AgScGe (space group P-62m), (10-10) surface plane, 9.8 Å thick film
functional: PET-OMat-S (machine-learned potential)
surface energy: 1.3 J/m²

TiP-type HfP (space group P63/mmc), (11-20) surface, 5.4 Å film
functional: GGA-PBEsol
work function: 4.1 eV

dolomite-type MgB2SnO6
functional: WC
calculated widest gap near the Fermi level: 3.846 eV
calculated gap between filled and empty levels: 3.846 eV

Ta3Hf3Sb2 (space group Pmm2)
functional: r²SCAN
density of states within about 0.4 eV of the Fermi level: 0.944 states/eV per atom

Sn3Se2Te (space group P-3m1), (11-20) surface, 8.7 Å film
functional: HSE06@PBE
calculated smallest direct gap: 1.251 eV

HfZn4SiO8 (space group I-4), neutral native Zn interstitial, 28-atom cell, chemical potentials of the pure elements
functional: MACE-MPA-0 (machine-learned potential)
formation energy: 2.6 eV

CuPt-ordered InGaP2 (space group R3m), (11-20) surface, 6.0 Å film
functional: HSE06@PBE
calculated band gap: 1.2 eV
observed: bulk Ga0.5In0.5P (CuPt-ordered, R3m): band gap 1.85 eV (298 K, ordered alloy, smallest gap observed)

Ru2LaP2 (space group I4/mmm), (100) surface plane, 8.1 Å thick film
functional: GGA-PBE
density of states within about 0.2 eV of the Fermi level: 0.683 states/eV per atom